Calculated properties

formula & space group & system & method & result \\
\hline
orthorhombic MgBi2O5 & Cmcm & under 6 GPa & PBEsol & lattice parameter a 4.213 Å; b-axis lattice constant 10.49 Å; c lattice constant 10.63 Å; density ρ 7.383 g/cm³; average nearest-neighbour interatomic distance 2.090 Å; minimum distance from O to its nearest neighbors 1.991 Å \\
hexagonal YMn3Si2 & P6/mmm & - & PBE & lattice parameter a 9.039 Å; c lattice constant 3.782 Å \\